Formula & Symmetry & System & Method & Result \\
\hline
In1 La1 Li2 & No. 225 & at 1 GPa & DFT (PBEsol) & volume 21.2 Å³ per atom \\
half-Heusler TiNiGe & F-43m & - & DFT-LDA & lowest optical phonon at the zone centre (negative if imaginary) 255.3 cm⁻¹ \\
Cr2 O15 Sr5 V3 & No. 164 & - & PBE+U & largest spin moment on one atom 2.820 μB \\
SnSi2O6 & C2 & +1% uniaxial strain along [100] & rigid-ion Morse (force field) & volume 14.9 Å³ per atom \\